First-principles data

According to DFT-HSE06, a P-on-O substitution (PO) in monoclinic ZnGaInO4 (P2/m, #10) (cation-ordered structure, O site coordinated by 2 Ga + 2 Zn, average distance 2.03 Å, total magnetic moment 0 μB for q = +1 and 1 μB for q = 0, metastable configuration for q = +1) (remark: one charge is never the lowest (negative U); one vibration describes it poorly; such barriers missed their lab check, and real ones can be far lower) has a classical electron-capture energy barrier from the crossing of the configuration-coordinate curves, initial charge +1 of 0.47 eV.
According to DFT-HSE06, a Cu interstitial defect (Cu_i) in m-HfO2 (total spin moment of 0 μB in the +1 charge state and 1 μB in the 0 charge state) (remark: one charge is never the lowest (negative U); from an extrapolated curve; such barriers missed their lab check, and real ones can be far lower) has a classical electron-capture energy barrier from the crossing of the configuration-coordinate curves, initial charge +1 of 0.02 eV and a Marcus electron-capture barrier, q = +1 of 0.04 eV.
At the HISS level, a F-on-C substitution (FC) in 4H-SiC (at the k site of C, total magnetic moment 1 μ_B for q = +2 and 0 μ_B for q = +1) (remark: one charge is never the lowest (negative U); from an extrapolated curve; such barriers missed their lab check, and real ones can be far lower) shows an E_b,p (classical, CC diagram, q = +1 before capture) of 0.01 eV.